Crystal, Symmetry, Case, experimental value, Theory, Result
C5H5NO3, Pnma, 2 GPa, -, HSE06+D3(BJ), calculated min. direct gap 4.891 eV
KMg4PAs2, P4/mmm, at 3 GPa, -, DFT-HSE06, calculated min. direct gap 1.660 eV; hole eff. mass (directional harmonic avg.) 0.549 mₑ
C6H8N3O5Re, P-1, 4 GPa, -, DD-r2SCANH, calculated min. direct gap 5.419 eV
Hg2Zn3Se4Te, Imm2, -, -, DFT-HSE06, calculated min. direct gap 0.659 eV
Zn3Al2S5Se, R3, -, -, DFT-r2SCAN, calculated min. direct gap 2.957 eV
sodium aluminum gallium oxide (Na4AlGa3O8), P1, -, -, HSE12, calculated min. direct gap 5.500 eV
C18H10Cl2O2S2, P2_1/c, -, -, r2SCAN+D3(BJ)-ATM, calculated min. direct gap 1.300 eV
MgHg4S5, P3m1, P3m1 order with 10% unlike pairs, -, SOGGA11-X, calculated min. direct gap 2.497 eV
pyrite-type SiN2, -, "+2.4% biaxial strain in (001), no Poisson relaxation", -, DFT-HSE06, "calculated min. direct gap 7.139 eV; strain energy 22.38 meV per atom; average in-plane normal stress (+ tensile, − compressive) 19.94 GPa"
barium lanthanum sulfide (Ba2La2S5), Ima2, -, -, B3LYP, calculated min. direct gap 3.539 eV
TlGaSeTe, P-6m2, -, -, B3LYP, calculated min. direct gap 0.369 eV
sodium gold zirconium telluride (NaAu3ZrTe4), P-42m, -1.2% (100) biaxial strain, -, r2SCAN+SOC, calculated min. direct gap 0.981 eV
PbSr4O5, C2/m, -, -, DFT-PBEsol, calculated min. direct gap 2.890 eV
Ba2CaO3, P-3m1, -, -, DFT-HSE06, calculated min. direct gap 3.837 eV
InSbSSe2, P3m1, under uniaxial strain of -1% in the [11-20] direction, -, HSE06+D3(BJ), calculated min. direct gap 0.924 eV; hole eff. mass (directional harmonic avg.) 0.506 mₑ; median of the optical transition energies 3.720 eV
tungsten oxide (WO3), P-42_1m, -, "WO3 (P21/c): smallest direct gap = 3.5 eV (direct optical gap, photoelectrochemical)", HSE06@PBE, calculated min. direct gap 2.729 eV